Calculated properties

We ran r²SCAN, for one domain at 0 K on wurtzite BN and found that its size of the longitudinal piezoelectric coefficient d along c is 1.2 pC/N.